Computed values

With r2SCAN+rVV10, we obtain for the reaction Cl* + H* → HCl(g) (recombinative desorption) at an atom of a step's edge and the lower terrace's nearest (Si-Cl and C-H) on bilayer-stepped 4H-SiC(000-1), otherwise H-saturated (surface cell area 2.62 nm²) (remark: the saddle may be that of another motion) a Bader charge of the reacting Si atom at the transition state of 2.24 e, a Bader charge of the reacting C atom at the transition state of -2.34 e, a Bader charge of the reacting H atom at the transition state of 0.30 e and a Bader charge of the reacting Cl atom at the transition state of -0.38 e.
Calculations on the reaction C2H5O* + H2O → EtOH + OH* at a full inhibitor layer of ethanol (bound by EtOH + OH* → C2H5O* + H2O; 3.4 per nm²) on a-SiO<sub>2</sub> (4.1 OH/nm²) (1.45 nm² surface unit cell) with r2SCAN+rVV10 (remark: one patch of a glass that a learned potential made; the slab has a lower form) yield a Bader charge of the reacting Si atom at the transition state of 3.34 e and a Bader charge of the reacting H atom at the transition state of 0.65 e.
Calculations on the reaction C4H12NSi* + H2O → C4H13NOSi + H* at a full inhibitor layer of bis(dimethylamino)dimethylsilane (bound by SiMe2(NMe2)2 + H* → SiC4H12N* + C2H7N; 1.4 per nm²) on Cu<sub>2</sub>O(100) with 5.6×10¹⁴ cm⁻² bridging OH (copper native oxide model) (1.43 nm² surface unit cell) with r2SCAN+rVV10 yield a Bader charge of the reacting Si atom at the transition state of 3.09 e and a Bader charge of the reacting H atom at the transition state of 0.62 e.
Calculations on the reaction [C4H7O]* + Hf(NMe2)4 → NMe2* + [C4H7O]Hf(NMe2)3* (Hf(NMe2)4 = tetrakis(dimethylamido)hafnium) at a full inhibitor layer of butanal (bound by butanal → C4H7O* + H*; 3.8 per nm²), less one molecule per cell, on clean C54-TiSi<sub>2</sub>(001) surface (1.57 nm² surface unit cell) with r2SCAN+rVV10 (remark: an unconfirmed saddle; the slab has a lower form) yield a Bader charge of the reacting Si atom at the transition state of -0.30 e, a Bader charge of the reacting O atom at the transition state of -1.17 e, a Bader charge of the reacting Hf atom at the transition state of 2.48 e and a Bader charge of the reacting N atom at the transition state of -1.19 e.
Calculations on the reaction EtOH → OEt* + H* (by O-H scission, opening one of the surface's Si-N bonds; EtOH = ethanol) on amorphous Si3N4 with 4.3 NH2 and 4.3 NH per nm² (1.16 nm² cell) with r2SCAN+rVV10 (remark: one patch of a glass that a learned potential made; the slab has a lower form) yield a Bader charge of the reacting Si atom at the transition state of 3.15 e, a Bader charge of the reacting N atom at the transition state of -1.71 e, a Bader charge of the reacting O atom at the transition state of -1.24 e and a Bader charge of the reacting H atom at the transition state of 0.47 e.
With r2SCAN+rVV10, we obtain for the reaction [C4H10Si]H* + MoCl5 → [C4H10Si]MoCl4* + HCl at a full inhibitor layer of butylsilane (bound by SiH3(nBu) + H* → SiC4H11* + H2; 2.7 per nm²), less one molecule per cell, on amorphous Al2O3 with 7.2 OH per nm² (1.11 nm² cell) (remark: one patch of a glass that a learned potential made; the slab has a lower form) a Bader charge of the reacting Si atom at the transition state of 2.47 e, a Bader charge of the reacting H atom at the transition state of 0.18 e, a Bader charge of the reacting Mo atom at the transition state of 1.71 e and a Bader charge of the reacting Cl atom at the transition state of -0.33 e.
With r2SCAN+rVV10, we obtain for the reaction C3H9Si* + H2O → C3H10OSi + H* at a full inhibitor layer of hexamethyldisilazane (bound by SiMe3(NHSiMe3) + H* → SiC3H9* + SiC3H11N; 2.5 per nm²) on a-HfO<sub>2</sub> (6.7 OH/nm²) (1.19 nm² surface unit cell) (remark: one patch of a glass that a learned potential made) a Bader charge of the reacting Si atom at the transition state of 3.04 e and a Bader charge of the reacting H atom at the transition state of 0.63 e.